PBEsol predicts that a Mo dopant on a Hf site (site 1 of 3) in VTi<sub>3</sub>Hf<sub>3</sub>N<sub>7</sub> (#160) (11.1% Mo doping) (remark: doubtful: the cells may differ in a second way, such as a distortion that only some of them made, so their differences needn't come from the stated change) has a density of states within about 0.4 eV of the Fermi level of 0.416 states/eV per atom. MS-PBEl predicts that NbTi<sub>7</sub>N<sub>8</sub> (#166) has a density of states within about 0.4 eV of the Fermi level of 0.407 states/eV per atom. SG4 gives an Au dopant on a Pd site (site 2 of 4) in BiCu<sub>2</sub>Pd<sub>9</sub> (#123) (1 of 18 replaced) a density of states within about 0.4 eV of the Fermi level of 0.827 states/eV per atom. HSE06 predicts that S substituting for C (next to 6 W) in NbW2C3 (P-6m2) (1 in 12) has a density of states within about 0.4 eV of the Fermi level of 0.246 states/eV per atom. optB86b-vdW gives Si<sub>11</sub>C (#115) a density of states within about 0.4 eV of the Fermi level of 0.060 states/eV per atom. HSEsol predicts that a Sr dopant on a Ba site in Nb<sub>2</sub>BaNaO<sub>6</sub> (#123) (16.7% Sr doping) has a density of states within about 0.4 eV of the Fermi level of 0.140 states/eV per atom. PBEsol gives a Pt substitutional in Pd (#225) (1 of 27 replaced) a density of states within about 0.4 eV of the Fermi level of 1.731 states/eV per atom. PBEsol gives a W dopant on a vanadium site in GaVHf (#139) (1 of 10 replaced) a density of states within about 0.4 eV of the Fermi level of 0.827 states/eV per atom. PBEsol gives Zr<sub>8</sub>C<sub>3</sub>N<sub>4</sub>O (#166) a density of states within about 0.4 eV of the Fermi level of 0.269 states/eV per atom. r2SCAN predicts that a N dopant on a C site in In<sub>2</sub>Ni<sub>6</sub>C (#123) (1 of 4 replaced) has a density of states within about 0.4 eV of the Fermi level of 0.649 states/eV per atom. LAK gives a neutral W vacancy defect (site 4 of 4) in W<sub>4</sub>VCN<sub>4</sub> (#156) (40-atom simulation cell) a density of states within about 0.4 eV of the Fermi level of 0.324 states/eV per atom. optB88-vdW predicts that a neutral Sb vacancy in LaPtSb (P63mc) (24-atom cell) has a density of states within about 0.4 eV of the Fermi level of 0.335 states/eV per atom.